DFT results

Compound	Space group	Theory	Lowest Γ-point phonon frequency excluding acoustic modes (imaginary reported as negative) [cm⁻¹]
CuAl	P-6m2	GGA-PBE	169.7
ordered Zr0.8Ti0.2N	C2/m	PET-OMat-S (machine-learned potential)	130.1